At the r2SCAN+rVV10 level, the (103) AgCuI2 surface (I-42d) shows an E_surf of 0.3 J/m2.